Simulation summary

Q: What does r²SCAN molecular dynamics give for the recoil ejection of Ti from the surface of initially bare TiN(100) with 2.8 O_N substitutions per nm² (Ti kicked along the outward surface normal, bonded by 3 Ti-N and 2 Ti-O bonds, 0.22 Å beneath the topmost atom, 0.71 nm² supercell, T = 0 K) (remark: not checked against measurements; the free atom's calculated spin isn't the real one's)?
A: The outward kinetic energy of escaped titanium (estimated, 8.224 eV recoil) is 0.30 eV and the outward kinetic energy of escaped titanium (estimated, 11.79 eV recoil) is 3.77 eV.